{"formula": "SmLa2Rb3S6", "sg": "C2/m", "xc": "r2SCAN+rVV10", "formation energy per atom [eV per atom]": -2.18}
{"formula": "Ga2In3Ba8", "sg": "Cmmm", "xc": "r2SCAN meta-GGA", "formation energy per atom [eV per atom]": -0.36}
{"formula": "NiVBr6", "sg": "P-31m", "xc": "r2SCAN+U+rVV10", "formation energy per atom [eV per atom]": -0.70}
{"formula": "α-BiB3O6", "sg": "C2", "xc": "r2SCAN meta-GGA", "formation energy per atom [eV per atom]": -2.29}
{"formula": "Rb2Pu2VSe6", "sg": "C2/m", "xc": "r2SCAN+rVV10", "formation energy per atom [eV per atom]": -1.51}
{"formula": "CrRb4Se4", "sg": "P42/nmc", "xc": "r2SCAN+rVV10", "formation energy per atom [eV per atom]": -1.16}
{"formula": "MgPd2Pt", "sg": "P4/mmm", "xc": "r2SCAN meta-GGA", "formation energy per atom [eV per atom]": -0.52}
{"formula": "RbTe2F9", "sg": "P-1", "xc": "r2SCAN+rVV10", "formation energy per atom [eV per atom]": -2.48}
{"formula": "BaMgAg", "sg": "Pnma", "xc": "r2SCAN meta-GGA", "formation energy per atom [eV per atom]": -0.20}
{"formula": "Sn4Pd3", "sg": "C2/m", "xc": "r2SCAN meta-GGA", "formation energy per atom [eV per atom]": -0.42}
{"formula": "MgH2F6", "sg": "C2/c", "xc": "r2SCAN meta-GGA", "formation energy per atom [eV per atom]": -2.00}
{"formula": "Ir2Sr2Si", "sg": "C2/c", "xc": "r2SCAN meta-GGA", "formation energy per atom [eV per atom]": -0.63}
{"formula": "Cu2Rb3CsAs2", "sg": "Pm", "xc": "r2SCAN+rVV10", "formation energy per atom [eV per atom]": -0.42}
{"formula": "Ca2NiIr", "sg": "R3m", "xc": "r2SCAN+rVV10", "formation energy per atom [eV per atom]": -0.22}
{"formula": "InK4Cl5", "sg": "C2/m", "xc": "r2SCAN+rVV10", "formation energy per atom [eV per atom]": -2.01}
{"formula": "RbSO2Br", "sg": "Pmmn", "xc": "r2SCAN+rVV10", "formation energy per atom [eV per atom]": -1.49}
{"formula": "Mn4ZrMg", "sg": "F-43m", "xc": "r2SCAN meta-GGA", "formation energy per atom [eV per atom]": -0.02}
{"formula": "Sc2YAs", "sg": "Cmcm", "xc": "r2SCAN meta-GGA", "formation energy per atom [eV per atom]": -0.85}
{"formula": "C15H10AgN5O4", "sg": "P21", "xc": "r2SCAN+rVV10", "formation energy per atom [eV per atom]": -0.07}
{"formula": "La2Br5", "sg": "P21/m", "xc": "r2SCAN+rVV10", "formation energy per atom [eV per atom]": -2.21}
{"formula": "Al4GaZn", "sg": "P21/m", "xc": "r2SCAN meta-GGA", "formation energy per atom [eV per atom]": 0.05}
{"formula": "KSi2N3", "sg": "Cmc21", "xc": "r2SCAN meta-GGA", "formation energy per atom [eV per atom]": -1.11}
{"formula": "Ga2NiTi3C", "sg": "Fd-3m", "xc": "r2SCAN meta-GGA", "formation energy per atom [eV per atom]": -0.76}
{"formula": "Al2SiO", "sg": "I-42d", "xc": "r2SCAN meta-GGA", "formation energy per atom [eV per atom]": -0.95}
{"formula": "CsNaGa2Cl8", "sg": "R-3", "xc": "r2SCAN+rVV10", "formation energy per atom [eV per atom]": -1.78}
{"formula": "Ta2UO8", "sg": "C2/m", "xc": "r2SCAN meta-GGA", "formation energy per atom [eV per atom]": -3.12}
{"formula": "Ga3Co2Mn", "sg": "P4/mmm", "xc": "r2SCAN meta-GGA", "formation energy per atom [eV per atom]": -0.17}
{"formula": "PtVS4", "sg": "P1", "xc": "r2SCAN+rVV10", "formation energy per atom [eV per atom]": -0.68}
{"formula": "Ru2Y3Ge3", "sg": "Cmcm", "xc": "r2SCAN meta-GGA", "formation energy per atom [eV per atom]": -0.85}
{"formula": "Tb3CeRb3Se8", "sg": "R-3m", "xc": "r2SCAN+rVV10", "formation energy per atom [eV per atom]": -1.99}
{"formula": "BaPb8As6", "sg": "R-3", "xc": "r2SCAN+rVV10", "formation energy per atom [eV per atom]": -0.29}
{"formula": "IrNi2Ge", "sg": "P4/mmm", "xc": "r2SCAN meta-GGA", "formation energy per atom [eV per atom]": -0.18}